First-principles data

According to r2SCAN, LaPtBN (space group #129) has a ρ_calc of 10.29 g/cm³, an energy above the lowest-energy combination of other phases of 78 meV atom⁻¹, a cohesive energy of 6.40 eV/atom and a total DOS at the Fermi energy of 0.29 per eV per atom.

At the r²SCAN+U level, mercurous tungstate (space group #15) shows a ρ_calc of 9.40 g/cm³ and an energy above the lowest-energy combination of other phases of -27 meV atom⁻¹.

At the r2SCAN level, NbPdP (space group Pnma) shows a ρ_calc of 8.62 g/cm³, an energy above the lowest-energy combination of other phases of 95 meV atom⁻¹, a cohesive energy of 5.37 eV/atom and a total DOS at the Fermi energy of 0.24 per eV per atom.

According to r²SCAN+U, Pb2FeReO6 (space group P4/mmm) has a ρ_calc of 9.96 g/cm³ and a total DOS at the Fermi energy of 0.52 per eV per atom.

According to PBE, K₂BaTiSe₄ (space group #70) has a ρ_calc of 3.54 g/cm³ and a cohesive energy of 3.83 eV/atom.

At the r²SCAN+D4 level, As₂TeSeS (space group #1) shows a ρ_calc of 4.49 g/cm³ and an energy above the lowest-energy combination of other phases of 57 meV atom⁻¹.

At the r2SCAN level, full-Heusler Fe₂CrSi shows a ρ_calc of 7.36 g/cm³ and a cohesive energy of 4.45 eV/atom.

At the r2SCAN level, Rb₄AgAu₄Zn (space group #12) shows a ρ_calc of 6.52 g/cm³, a cohesive energy of 2.30 eV/atom and a total DOS at the Fermi energy of 0.25 per eV per atom.

In experiments on PbSbO2Cl (Cmcm), the density is 7.02 g/cm³ (nadorite). According to PBE, PbSbO₂Cl (space group #63) has a ρ_calc of 6.68 g/cm³, an energy above the lowest-energy combination of other phases of -50 meV atom⁻¹ and a cohesive energy of 3.96 eV/atom.

At the r2SCAN level, SmRhZn (space group #62) shows a ρ_calc of 9.12 g/cm³, an energy above the lowest-energy combination of other phases of -28 meV atom⁻¹ and a total DOS at the Fermi energy of 0.47 per eV per atom.

At the r2SCAN level, YMn₆Au₃ (space group #123) shows a ρ_calc of 9.82 g/cm³, an energy above the lowest-energy combination of other phases of 54 meV atom⁻¹, a cohesive energy of 3.72 eV/atom and a total DOS at the Fermi energy of 0.40 per eV per atom.

At the r²SCAN+U level, PbMn₂O₃ (space group #15) shows a ρ_calc of 5.82 g/cm³ and an energy above the lowest-energy combination of other phases of 75 meV atom⁻¹.

At the PBE level, LaOsC (space group #131) shows a ρ_calc of 9.92 g/cm³, an energy above the lowest-energy combination of other phases of 189 meV atom⁻¹, a cohesive energy of 6.87 eV/atom and a total DOS at the Fermi energy of 0.64 per eV per atom.

At the PBE level, RbMnP (space group #129) shows a ρ_calc of 3.11 g/cm³, an energy above the lowest-energy combination of other phases of -18 meV atom⁻¹, a cohesive energy of 3.15 eV/atom and a total DOS at the Fermi energy of 0.39 per eV per atom.

In experiments on VF4 (P21/c), the cohesive energy is 4.63 eV per atom (heats of formation). In experiments on VF4 (hexagonal), the density is 3150 kg/m³. At the r²SCAN+rVV10 level, vanadium tetrafluoride (space group #53) shows a ρ_calc of 3.48 g/cm³, an energy above the lowest-energy combination of other phases of 10 meV atom⁻¹ and a cohesive energy of 4.82 eV/atom.

According to r²SCAN+U, Sr₂CoO₄ (space group #4) has a ρ_calc of 4.29 g/cm³ and an energy above the lowest-energy combination of other phases of 80 meV atom⁻¹.

According to r2SCAN, ordered NaBr₁.₅Cl₀.₅ (space group #166) has a ρ_calc of 3.02 g/cm³, an energy above the lowest-energy combination of other phases of 45 meV atom⁻¹ and a cohesive energy of 2.50 eV/atom.

At the r2SCAN level, RbPtF₃ (space group #221) shows a ρ_calc of 6.71 g/cm³ and a cohesive energy of 3.63 eV/atom.

At the r2SCAN level, 2H-silver gallium oxide shows a ρ_calc of 7.27 g/cm³, an energy above the lowest-energy combination of other phases of -63 meV atom⁻¹ and a cohesive energy of 4.27 eV/atom.

According to r²SCAN+rVV10, Ta₂BSe₂ (space group #164) has a ρ_calc of 9.84 g/cm³, a cohesive energy of 6.59 eV/atom and a total DOS at the Fermi energy of 0.304 per eV per atom.

In the lab, RhF6 (Im-3m) shows a density of 3.13 g/cm³ (cubic). At the r2SCAN level, rhodium hexafluoride (space group #229) shows a ρ_calc of 2.78 g/cm³, an energy above the lowest-energy combination of other phases of 21 meV atom⁻¹ and a cohesive energy of 2.93 eV/atom.

At the PBEsol level, CoV4Te4 (space group I4/m) shows a ρ_calc of 7.53 g/cm³ and a total DOS at the Fermi energy of 0.89 per eV per atom.

At the r²SCAN+D4 level, lutetium oxychloride (space group #59) shows a ρ_calc of 6.01 g/cm³ and an energy above the lowest-energy combination of other phases of 63 meV atom⁻¹.

At the r2SCAN level, CsAsS₂ (space group #15) shows a ρ_calc of 3.21 g/cm³ and a cohesive energy of 3.12 eV/atom.